Computed values

Formula, Symmetry, System, Theory, Remark, Result
"Si(100)-(2×1), with one OH and one H on each dimer, and every OH on the same side of the row", -, "full inhibitor layer of (dimethylamino)trimethylsilane (bound by SiMe3(NMe2) + H* → SiC3H9* + C2H7N), 1.18 nm² cell, 3.4 molecules per nm²", ωB97M-V//r2SCAN+rVV10, r2SCAN+rVV10 missed its lab check on layers' densities and losses, mean reaction energy per molecule -0.99 eV; reaction energy of putting back the most weakly held molecule -1.07 eV
a Ga vacancy with added 3 H near the interface of amorphous HfO2 on amorphous InGa3Zn2O8, -, 3.0 Å into the amorphous InGa3Zn2O8 from interface 1, HSE06 hybrid DFT, one site in one model; the defect moves or rebonds away from this site; includes a wider rearrangement of the stack; an unsure charge correction; not checked against measurements, binding energy (positive if bound) relative to 3 free H atoms (charge +2 before and after) 13.00 eV
the gas-phase silylation Ru(acac)2(CO)2 + Si2H6 → Ru(SiH3)(acac)(CO)2 + SiH3OC(CH3)(CHC(CH3)(O)), -, acac: acetylacetonate, transition-state theory with Eckart tunneling on ωB97M-V//ωB97X-D3(BJ), "not checked against measurements; part of the path wasn't followed, so the barrier may be higher; a far lower saddle may exist", "log10 of the rate constant in cm³ molecule⁻¹ s⁻¹ (100 °C, high-pressure limit) -34.0; log10 of the rate constant in cm³ molecule⁻¹ s⁻¹ (200 °C, high-pressure limit) -30.0; log10 of the rate constant in cm³ molecule⁻¹ s⁻¹ (300 °C, high-pressure limit) -27.4; log10 of the rate constant in cm³ molecule⁻¹ s⁻¹ (400 °C, high-pressure limit) -25.5"
gas-phase reaction vtms → SiH(CH3)3 + C2H2, -, "vtms: vinyltrimethylsilane, SiC5H12", transition-state theory on PBE0-D3(BJ) with Lindemann falloff, the same calculation in ωB97M-V missed its lab check on main-group rates, "log10 of the rate constant in s⁻¹ (300 °C, in 100 Pa of N2) -20.0"
amorphous In2O3 (a-In2O3), -, "O atom (bonded to 4 In at 2.15 to 2.41 Å), quenched sample no. 2, free of defects", LAK on r2SCAN geometries, such values missed their lab check; a learned potential made the glass, quadrupole coupling C_Q of ¹⁷O -1.82 MHz
gaseous InMe2(StBu), -, name: (tert-butanethiolato)dimethylindium, ωB97M-V//ωB97X-D3(BJ), not checked against measurements, vertical ionization energy 8.40 eV; adiabatic ionization energy 7.84 eV; adiabatic electron affinity 0.57 eV; anion vertical detachment energy 1.43 eV
"the gas-phase dissociation 1,4-C6H4F2 → C6H4F (SMILES Fc1cc[c]cc1) + F", -, "parent molecule: 1,4-difluorobenzene", B2GP-PLYP-D3(BJ)//ωB97X-D3(BJ), not checked against measurements, bond dissociation energy at 0 K 5.40 eV
"2×1-reconstructed Si0.5Ge0.5(100) surface, one Cl per dimer atom", -, "etch step (*Si)2GeCl2 + Cl(g) → (*Si)GeCl3 + *Si• (Cl• breaking the Ge-Si back bond, from the Ge side; once the site has reacted with 1 Cl2), Ge site with initial d(Ge–Cl) = 2.14, 2.24 Å and d(Ge–Si) = 2.37, 2.46 Å, 1.22 nm² supercell", rev-vdW-DF2//r2SCAN+rVV10, r2SCAN+rVV10 missed its lab check on barriers; includes the strain of a crowded layer; its electronic state is in doubt; one random arrangement of the alloy; semilocal DFT tends to lower or remove radicals' barriers; the etchant has already bound at the start; the path was followed in a higher electronic state; the saddle covers only part of the step; the saddle may be that of another motion, reverse barrier 0.47 eV
sublimation Zn4(OCH2tBu)4(Et)4(s) → Zn4(OCH2tBu)4(Et)4(g), -, 2 formula units per primitive cell of the P42/n molecular crystal, rev-vdW-DF2, this method missed its lab check on differences between like compounds, change in zero-point energy on sublimation -1.3 kJ/mol
amorphous In-Ga oxide (In:Ga = 1:5), -, "In atom (bonded to 6 O; 2.75 Å from the defect) at interstitial H (charge +1; as a hydroxyl; nearest metals Ga at 2.4 Å, Ga at 2.6 Å, In at 2.7 Å, Ga at 2.9 Å and Ga at 3.6 Å)", LAK on r2SCAN geometries, "such values missed their lab check, which had only other elements; a learned potential made the glass; the sign means little, as η is near 1", quadrupole coupling C_Q of ¹¹⁵In -209 MHz
amorphous InGaZnO4 (a-InGaZnO4), -, "O atom (of a hydroxyl; neighbours Ga at 2.02 Å (which has 5 O), In at 2.28 Å (6 O), In at 2.33 Å (5 O); H at 0.983 Å; 0.98 Å from the defect) at interstitial H (charge +1; as a hydroxyl; nearest metals In at 2.5 Å, In at 2.7 Å, In at 2.7 Å, Ga at 2.7 Å and Ga at 2.8 Å), spectrum broadened by 1 eV, photon energies calibrated using the experimental ZnO peak", r2SCAN with a full core hole, such values missed their lab check; a learned potential made the glass, onset of the O K-edge absorption (where the cross-section reaches 0.25 Mb) 533.42 eV; centroid of the O K-edge absorption (over 528 to 548 eV) 539.40 eV; peak energy of the O K-edge absorption (1st of 4 peaks) 534.9 eV; peak energy of the O K-edge absorption (2nd of 4 peaks) 536.8 eV; peak energy of the O K-edge absorption (3rd of 4 peaks) 538.8 eV; peak energy of the O K-edge absorption (4th of 4 peaks) 543.5 eV
Al3Sc, Pm-3m, "unsupported nanowire of diameter 0.55 nm with its axis along [110], made, longitudinal transport at 300 K, one 8-atom Al6Sc2 unit per period", PBEsol on rescaled r2SCAN geometries, not checked against measurements, ballistic conductance (Fermi level shifted by -0.2 eV) 3.00 G₀; ballistic conductance (Fermi level shifted by -0.1 eV) 3.04 G₀; ballistic conductance (Fermi level shifted by +0.1 eV) 4.84 G₀; ballistic conductance (Fermi level shifted by +0.2 eV) 3.58 G₀
amorphous SiO2 surface bearing 4.1 OH groups per nm², -, "reaction O-H* + Hf(NMe2)4 → O-Hf(NMe2)3* + HNMe2 (Hf(NMe2)4 = tetrakis(dimethylamido)hafnium) at a full inhibitor layer of (3-aminopropyl)triethoxysilane (bound by APTES + H* → SiC7H18NO2* + C2H6O; 1.4 per nm²), 1.45 nm² periodic slab, gas held at 10 Pa", transition-state theory on ωB97M-V//r2SCAN+rVV10, "not checked against measurements; from a constrained structure, not a true saddle; one patch of a glass that a learned potential made; the slab has a lower form; with estimated vibrations", "log10 of the net rate per site in s⁻¹, ignoring competing reactions (150 °C) 4.1; log10 of the net rate per site in s⁻¹, ignoring competing reactions (250 °C) 3.6; log10 of the net rate per site in s⁻¹, ignoring competing reactions (350 °C) 2.7"
Hf4NiP, P4/mcc, geometry optimized at the r²SCAN level, LAK, -, "product ρλ of resistivity and mean free path (constant mean free path, along a) 22.3 ×10⁻¹⁶ Ω m²; product ρλ of resistivity and mean free path (constant mean free path, along c) 13.3 ×10⁻¹⁶ Ω m²; product ρλ of resistivity and mean free path (constant mean free path, from the conductivity's mean over directions) 18.2 ×10⁻¹⁶ Ω m²"
EtCp-covered CoAl(110) with Al/Co termination, -, A = 1.6 nm², r2SCAN+rVV10//rev-vdW-DF2, not checked against measurements; the slab's lower magnetic state isn't used, "mean formation energy per adsorbate (0.6 per nm², against CH4(g) and H2(g)) 6.18 eV; mean formation energy per adsorbate (1.3 per nm², against CH4(g) and H2(g)) 6.21 eV; mean formation energy per adsorbate (1.9 per nm², against CH4(g) and H2(g)) 6.34 eV; mean formation energy per adsorbate (2.5 per nm², against CH4(g) and H2(g)) 6.40 eV; mean formation energy per adsorbate (4.4 per nm², against CH4(g) and H2(g)) 6.98 eV"
"slab model of the antipolar orthorhombic Pbca ZrO2 (211) surface (free-standing, 5 cation layers)", -, "H2O adsorbed on both surfaces at 4 per 91 Å² each, indexed to lattice parameters 10.1, 5.3 and 5.1 Å", r2SCAN+rVV10, not checked against measurements, "effective coordination number in cation layer 1 (counted from the surface, mean of both faces) 6.6; effective coordination number in cation layer 2 (counted from the surface, mean of both faces) 6.8; effective coordination number in cation layer 3 (counted from the surface, mean of both faces) 6.8"